Crystal & Symmetry & System & Theory & Root-mean-square displacement of Pb along one axis at 298 K by PBEsol [Å] \\
\hline
Pb3Ta4O13 & R3m & element: Pb & PBEsol, harmonic & 0.119 \\